Q: What does PBE0-D3(BJ)//ωB97X-D3(BJ) give for the silyl-transfer reaction RhCl(CO)2 + Si2H6 → Rh(SiH3)(CO)2 + SiH3Cl in the gas phase (remark: not checked against measurements)?
A: The enthalpy of reaction at 298 K is -53.0 kJ/mol.

Task: estimate the TASK on r²SCAN geometries result for rhombohedral InGaZnO4 (R3m) with Nb substituting for 11.1% of the Ga (1.4×10²¹ dopants per cm³) (Ga/Zn layer-ordered crystal, periodic neutral dopants on Cs sites, pristine r2SCAN cell, no SOC) (remark: the same calculation in HSE06 missed its lab check; another form is close in energy, and other methods may prefer it).
Answer: computed bandgap shift of the undoped host with the same number of added electrons and a uniform compensating background -0.034 eV, absorption-edge blueshift for the pristine host with as many added electrons and a uniform compensating background 1.244 eV, optical mass of the pristine host at the same free-electron density with compensating jellium 0.473 m₀ and unscreened plasma frequency of the undoped host with the same number of electrons in a jellium background 1.99 eV

Q: What does r²SCAN ΔSCF on HSE06 geometries give for a Zn atom (bonded to 4 O at 1.91 to 2.21 Å; 3.9 Å from the defect's centre; 1.8 Å into the amorphous InGaZnO4 from the interface) at an O vacancy with added 2 H (charge +4; 1.8 Å into the amorphous InGaZnO4 from the interface) in a stack of amorphous Al2O3 on an amorphous InGaZnO4 substrate (remark: atoms' shifts narrowly missed their lab check; one small model of the interface; includes a wider rearrangement of the stack; atoms move off their sites; the passivant doesn't stay bonded at the defect; the defect has rebonded away from its first site)?
A: The Zn 2p core-level shift with respect to the mean binding energy in the interior of a-InGaZnO4 without the defect is 1.14 eV.

Task: estimate the r²SCAN ΔSCF result for substitutional cadmium on the silicon site (Cd_Si) in zinc-blende Si0.5Ge0.5 (an ordered alloy, charge -2, atom: Ge with 3 Si at 2.36 to 2.37 Å and 1 Cd at 2.51 Å, 2.5 Å from the defect) (remark: such values missed their lab check; one k-point can split like atoms by about 0.3 eV).
Answer: change in germanium 2p binding energy from its perfect-crystal value -1.20 eV, initial-state component of the germanium 2p XPS chemical shift, referenced to the defect-free host -1.15 eV and ΔEB(Ge 2p) due to final-state effects (vs. the pristine host) -0.05 eV

Q: What does HSE06 ΔSCF on r²SCAN geometries give for Sn on Si's site in Si2N2O in Cmc21 (charge 0, atom: O with 1 Si at 1.62 Å and 1 Sn at 1.92 Å, 1.9 Å from the defect) (remark: such values missed their lab check)?
A: The change in oxygen 1s binding energy from its perfect-crystal value is -0.53 eV.

Task: estimate the r²SCAN+rVV10 with PBEsol's Born charges and ε∞ result for a perovskite (BaTiO3)_8 cell with 1 O missing and Ga occupying 2 of the Ti positions (lowest arrangement found, stress-free, space group P4mm, pseudocubic axes a ≤ b ≤ c, single domain at 0 K and fixed strain) (remark: this method missed its lab check; a very soft mode makes the permittivity uncertain along one axis; functionals disagree over twofold along one direction; the cell is polar, so this may be a frozen ferroelectric's response).
Answer: ⟨εs⟩ 435, static dielectric constant ε0 in the a direction 640, static permittivity in the b direction 640 and static k value in the c direction 22.3

Task: estimate the DD-PBE0 on r²SCAN geometries result for an extra Mg atom in amorphous Al2SiO5 (charge +2, Fermi level at mid-gap, mean over cells' lowest sites) (remark: not checked against measurements; a learned potential made the glass).
Answer: solution energy relative to an isolated Mg atom -4.63 eV

Task: estimate the DD-r²SCAN result for Tc on Hf's site in monoclinic HfO2 (net spin 2 μB at charge -1 and 1 μB at charge -2) (remark: such values missed their lab check).
Answer: relaxation energy in charge state -1, from the equilibrium geometry of charge state -2 0.92 eV, dimensionless Huang–Rhys coupling constant S for the defect relaxing in charge state -1 from its charge -2 geometry 18, effective phonon energy ħΩ in charge state -1, along the -1/-2 configuration coordinate 45 meV, relaxation energy in charge state -2, from the equilibrium geometry of charge state -1 0.85 eV, dimensionless Huang–Rhys coupling constant S for the defect relaxing in charge state -2 from its charge -1 geometry 17 and effective phonon energy ħΩ in charge state -2, along the -1/-2 configuration coordinate 42 meV

Task: estimate the optB88-vdW//rev-vdW-DF2 result for L12 AlNi3.
Answer: E_f -0.44 eV/atom
Measurements on AlNi3 (Pm-3m) find a formation enthalpy of -150.8 kJ/mol (298 K).

Q: What does transition-state theory on HSE06-D3(BJ)//r²SCAN+rVV10 give for MoO2Cl2 adsorbed on a full inhibitor layer of CF3COOH (bound by CF3COOH + OH* → C2O2F3* + H2O; 3.6 per nm²), less one molecule per cell, on amorphous Al2O3 with 7.2 OH/nm² (1.11 nm² slab cell, gas phase at 10 Pa) (remark: not checked against measurements; one patch of a glass that a learned potential made; the slab has a lower form; with estimated vibrations)?
A: The log10 of the equilibrium fractional coverage by the intact molecule at 400 °C, ignoring reactions is -5.5.

Task: estimate the ωB97M-V//ωB97X-D3(BJ) result for the dissociation of gaseous PdF3⁺ into PdF2 and F⁺ (remark: not checked against measurements; a ground state's spin is unsure).
Answer: ΔE of dissociation at 0 K 6.64 eV

Task: estimate the r²SCAN+rVV10 result for tetragonal P42/nmc HfO2 with Gd and Nb substituting 3.12% and 3.12% of the cations, respectively (fully relaxed, single Hf30GdNbO64 SQS).
Answer: O effective coordination number 3.2 and mean bond length around O 2.133 angstrom

Task: estimate the DFT-r2SCAN result for O at the Σ17 (410)[001] symmetric tilt grain boundary in fcc Cu (1.26 solute atoms per nm²) (remark: this method missed its lab check).
Answer: most negative segregation energy among the sites, from the most stable site in bulk Cu (negative = attractive) -1.31 eV

Task: estimate the binary-encounter-Bethe (BEB) theory on Hartree-Fock orbitals with an ωB97M-V threshold result for gaseous Ti(NH2)2(NMe2)2 (name: diamidobis(dimethylamido)titanium) (remark: not checked against measurements; Hartree-Fock's electronic state may differ from DFT's).
Answer: total electron impact ionisation cross-section at 50 eV 22.7 Å², total electron impact ionisation cross-section at 70 eV 24.2 Å², total electron impact ionisation cross-section at 100 eV 23.8 Å², total electron impact ionisation cross-section at 200 eV 19.2 Å², total electron impact ionisation cross-section at 500 eV 11.4 Å² and total electron impact ionisation cross-section at 1000 eV 6.92 Å²

Task: estimate the B2GP-PLYP-D3(BJ)//ωB97X-D3(BJ) result for the gas-phase ion-pair formation e⁻ + NbMe5 → NbMe4⁺ + CH3⁻ + e⁻ (remark: not checked against measurements).
Answer: 0 K thermochemical threshold energy 8.09 eV

Q: What does r²SCAN+rVV10//rev-vdW-DF2 give for Al(N(CH3)2)3Cl(ads) on aluminum/iridium-terminated IrAl(110) (remark: the same calculation in rev-vdW-DF2 missed its lab check)?
A: The formation energy referenced to solid Al and gas-phase CH4, NH3, HCl and H2 is 1.45 eV.

Task: estimate the harmonic transition-state theory on RPBE//rev-vdW-DF2 result for the bond scission of adsorbed SiH2CH3 that gives SiHCH3* and H* on molybdenum (110).
Answer: log10(k1/s⁻¹), forward step, T = 200 °C 13.0, log10(k1/s⁻¹), forward step, T = 300 °C 13.1, log10(k1/s⁻¹), forward step, T = 400 °C 13.1 and log10 kb (s⁻¹ per site, unit coverages) at 300 °C 9.6

Q: What does r²SCAN on r²SCAN+rVV10 geometries give for a Cl atom (bonded to 3 Co of the surface; one of 3 alike) of reacted Si2Cl6 (split into Cl3Si2 (on Co) and 3 × Cl (on Co)) on bare Co(0001) surface (at a coverage of 1.19/nm²) (remark: other products may be lower)?
A: The atoms-in-molecules (AIM) charge on Cl in the ground state is -0.53 e, the QTAIM charge of Cl in the presence of the core hole, including the hole's charge is -0.04 e, the Bader electrons gained by the adsorbate upon core-hole creation (overestimates the charge transfer) is 0.68 and the spread of initial-state Cl 2p3/2 binding-energy shifts over like sites (maximum minus minimum) is 0.27 eV.

Q: What does HSE06 on r²SCAN geometries give for an H on metal at an O vacancy holding two H (charge 0) in low-density amorphous structure of InGaZnO4 at 5.53 grams per cubic centimetre (remark: such values missed their lab check, which had only other elements; a learned potential made the glass; some sites aren't minima in HSE06; some sites include a lasting rearrangement of the glass)?
A: The mean magnitude of the ²H quadrupolar coupling constant C_Q over 16 sites is 0.069 MHz, the lowest absolute value of C_Q(²H) across 16 sites is 0.041 MHz, the ²H nuclear quadrupole coupling constant C_Q (absolute value, maximum over 16 sites) is 0.088 MHz, the standard deviation (1σ) of the magnitude of the ²H quadrupolar coupling constant C_Q over 16 sites is 0.012 MHz, the size of the quadrupole coupling C_Q of ²H (mean over the 3 sites where it's bonded to 1 Ga and 1 Zn) is 0.082 MHz and the size of the quadrupole coupling C_Q of ²H (mean over the 3 sites where it's bonded to 1 In) is 0.066 MHz.

Task: estimate the LC-ωPBE-D3(BJ)/SMD//B3LYP-D4 result for the Si(OH)3-NH2 + H3O⁺ acid hydrolysis reaction in water (Si–N cleavage, silicon nitride cluster model) (3 additional explicit H₂O, etchant at 1 mol L⁻¹, associative reaction path) (remark: this method missed its lab check; in ωB97M-V/SMD it lies below a neighboring minimum, so is no barrier from that side).
Answer: ΔG of TS2 vs. separated reactants (H transfer, 25 °C) -6.5 kJ/mol

Task: estimate the DFT-PBEsol result for monoclinic (P21/c) ZrO2 with V on 12.5% of the cation sites and compensating vacancies on 3.12% of the cation sites (stress-free, one quasi-random Zr27V4O64 cell) (remark: not checked against measurements).
Answer: E − E_Pca2_1 -53.4 meV per formula unit

Task: estimate the DFT-r2SCAN result for interstitial hydrogen in amorphous indium gallium oxide (In:Ga = 1:1) (q = -1, H–Ga = 1.62 Å, H–In = 2.04 Å, nearest O at 2.41 Å from H) (remark: a learned potential made the glass; this method's wavenumbers just missed their lab check).
Answer: highest harmonic wavenumber of H 1773 cm-1 and QTAIM charge of H -0.47 e

Q: What does binary-encounter-Bethe (BEB) theory on Hartree-Fock orbitals with an ωB97M-V threshold give for gaseous ReS (name: rhenium monosulfide) (remark: not checked against measurements; Hartree-Fock's electronic state may differ from DFT's; a ground state's spin is unsure)?
A: The total electron impact ionisation cross-section at 10 eV is 0.588 Å², the total electron impact ionisation cross-section at 12 eV is 1.64 Å², the total electron impact ionisation cross-section at 15 eV is 3.41 Å², the total electron impact ionisation cross-section at 20 eV is 5.80 Å², the total electron impact ionisation cross-section at 30 eV is 8.39 Å² and the total electron impact ionisation cross-section at 50 eV is 9.85 Å².

Task: estimate the rev-vdW-DF2 result for H abstraction from adsorbed BHOC(CH3)(CHC(CH3)(O)), giving BOC(CH3)(CHC(CH3)(O))* + H*, on Ru(10-15) (remark: this method missed its lab check).
Answer: Ea from the adsorbed reactant 0.01 eV

Task: estimate the DFT-r2SCAN result for InGaZnO4 (R3m) with F on 2.78% of the O sites (1.4×10²¹ cm⁻³) (crystal with Ga and Zn in separate layers, periodic array of neutral dopants, site beside 1 Ga and 3 Zn, at the undoped r2SCAN lattice, lowest competing form, moved to the site beside 1 Ga and 3 In, site symmetry m) (remark: not checked against measurements).
Answer: energy relative to the preferred form with site symmetry m 0.15 eV, mean radius R1 of the first coordination shell of F 2.265 angstrom, length of the shortest bond to fluorine 2.171 angstrom, d_max(F–NN) 2.307 angstrom and off-centre displacement of fluorine 0.01 angstrom

Task: estimate the r²SCAN+rVV10 result for the reaction SiHCl3(g) → SiCl3* + H* (dissociative adsorption) at two neighbouring top atoms (bare C and bare C) on otherwise H-covered 4H-SiC(000-1) (surface supercell of 0.98 nm²).
Answer: ZPE contribution to the surface reaction barrier Ea, referenced to the adsorbed reactant -0.08 eV, ZPE contribution to the saddle-point energy relative to the separated reactants -0.07 eV, ΔE_ZPE of adsorption, prior to reaction 0.01 eV and ΔZPE of reaction (separated reactants → product) 0.11 eV

Q: What does DFT-HSE06 give for tantalum- and nitrogen-doped tetragonal HfO2 (space group P42/nmc) with Ta on 12.5% of the cation sites and N on 6.25% of the anion sites (fully relaxed, single Hf28Ta4O60N4 SQS) (remark: not checked against measurements; the tetragonal cell is distorted, and is tetragonal only on average)?
A: The mean electronic dielectric constant is 4.64.

Q: What does rev-vdW-DF2//r²SCAN+rVV10 give for the reaction O-H* + RuCp2 → O-Ru(C5H5)* + CpH (RuCp2 = bis(cyclopentadienyl)ruthenium) at a full inhibitor layer of (dimethylamino)trimethylsilane (bound by SiMe3(NMe2) + H* → SiC3H9* + C2H7N; 2.8 per nm²) on amorphous SiO2 with 4.1 OH/nm² (supercell area of 1.45 nm²) (remark: not checked against measurements; one patch of a glass that a learned potential made; the slab has a lower form)?
A: The ETS relative to the separated reactants is 3.49 eV, the reaction barrier from the adsorbed state is 3.93 eV, the transition-state destabilization by the inhibitor (positive if raised), inhibited minus uninhibited surface at their respective best sites is 2.84 eV, the reaction energy to the adsorbed products, relative to the separated reactants is 2.61 eV and the reaction energy including product desorption, relative to the separated reactants is 2.30 eV.

Q: What does harmonic transition-state theory on optB88-vdW//rev-vdW-DF2 give for the surface reaction Ta(NH2)(HF)F4* → Ta(NH2)F4* + HF* on the N termination of ε-phase TaN(10-11) (remark: the same calculation in rev-vdW-DF2 missed its lab check on barriers; the barrier may be far too high, as the path may not begin at the reactant's lowest pose; no saddle, as the path falls straight to the products; a reactant or product has no intact minimum)?
A: The log10(k1/s⁻¹), forward step, T = 200 °C is 3.4, the log10(k1/s⁻¹), forward step, T = 300 °C is 5.2 and the log10(k1/s⁻¹), forward step, T = 400 °C is 6.5.

Q: What does CCSD(T)//ωB97X-D3(BJ) give for the dissociative attachment process e + W(O)H → O + WH⁻ in the gas phase (remark: not checked against measurements; some of this molecule's thresholds have a large triples correction)?
A: The 0 K thermochemical threshold energy is 6.16 eV.

Q: What does DFT-HSE06 give for the complex formed by a hydrogen interstitial defect and an iron interstitial defect (H_i–Fe_i) in diamond cubic Si (charge 0, spin 3/2, about Cs symmetry, nucleus: Si with 4 Si at 2.36 to 2.39 Å and 1 Fe at 2.88 Å, 2.88 Å from the atom with the most spin, mean of 2 alike) (remark: the isotropic part lacks core polarization)?
A: The Si-29 contact hyperfine constant is -8.78 MHz and the ²⁹Si anisotropic hyperfine parameter b (with A∥ = a + 2b) is -0.50 MHz.

Task: estimate the DFT-HSE06 result for interstitial H near the interface of amorphous HfO2 on amorphous In3GaZn2O8 (0.6 Å into the amorphous HfO2 from interface 1, bonded to 1 O at charge +1, bonded to 2 Hf + 1 Zn at charge -1) (remark: one site in one model; one charge is only metastable; this method missed its lab check; includes rebonding).
Answer: ε_vert(0→+1) − E_VBM(a-In3GaZn2O8) 0.14 eV, E(q = +1, geometry of q = 0) − E(q = +1, relaxed geometry) 4.75 eV and mass-weighted distortion ΔQ (+1/0) 10.7 amu^½ Å